compound	system	method	remark	Pd 3d5/2 binding energy (referenced to the Fermi level, calibrated to one measured line) [eV]	Pd 3d5/2 binding energy shift relative to the substrate peak [eV]
pristine palladium (111) substrate	surface Pd atom (bonded to 9 Pd, and to Ga of the adsorbate; level with the adsorbate-free surface's top heavy atom; one of 3 alike) beside reacted GaEt3 (split into C2H5Ga (on Pd) and 2 × C2H5 (on Pd)), coverage 0.95 × 10¹⁴ cm⁻²	PBEsol ΔSCF on r²SCAN+rVV10 geometries	its lab check passed, but had no case like this; other products may be lower	335.33	0.24